HSE06 predicts that V_O defect in the interface region of HfO2 on Ge(001) (0.4 Å into the amorphous HfO2 from interface 1, the upper (001) face of Ge against HfO2, at a site bonded to 2 Ge + 1 Hf) (remark: one site in one model; one charge is only metastable; includes a wider rearrangement of the stack; this method missed its lab check) has an E_t − E_v (0/-1), Ge of 1.04 eV, a separation of the Ge conduction-band bottom from the 0/-1 charge-state transition level, E_CBM − ε of -0.37 eV, a 0/-1 CTL referenced to the VBM of amorphous HfO2 of 2.93 eV and a CTL (0/-1) depth below the a-HfO2 CBM of 2.62 eV.

HSE06 gives V_Ge near the Al2O3/Ge(001) interface (4.7 Å into the Ge from interface 1, the upper (001) face of Ge against Al2O3, at a site bonded to 4 Ge) (remark: one site in one model; one charge is only metastable; not converged with the cell's size; this method missed its lab check) an E_t − E_v (+1/0), Ge of -0.36 eV, a separation of the Ge conduction-band bottom from the +1/0 charge-state transition level, E_CBM − ε of 1.02 eV, a +1/0 CTL referenced to the VBM of amorphous Al2O3 of 1.92 eV, a CTL (+1/0) depth below the a-Al2O3 CBM of 3.51 eV, an E_t − E_v (0/-2), Ge of -0.03 eV and a separation of the Ge conduction-band bottom from the 0/-2 charge-state transition level, E_CBM − ε of 0.70 eV.

r2SCAN gives V_Ge close to the interface between pseudomorphic Ge and Si(001) (2.2 Å into the Ge from interface 1, at a site bonded to 4 Ge) (remark: one site in one model; one charge is only metastable; the same calculation in HSE06 missed its lab check) an E_t − E_v (0/-1), Ge of -0.16 eV.

HISS predicts that an O vacancy with added H and OH near the interface of GeO2 on Ge(001) (0.4 Å into the amorphous GeO2 from interface 1) (remark: one site in one model; a lower structure may be missing; the same calculation in HSE06 missed its lab check) has an E_t − E_v (+2/0), Ge of 0.07 eV.

r2SCAN predicts that interstitial H near the interface of SiO2 on Ge(001) (7.2 Å into the Ge from interface 2, bonded to 2 Ge at charge +1, bonded to 1 Ge at charge -1) (remark: one site in one model; a metastable level in HSE06; the same calculation in HSE06 missed its lab check) has an E_t − E_v (+1/0), Ge of 0.23 eV and an E_t − E_v (0/-1), Ge of 0.16 eV.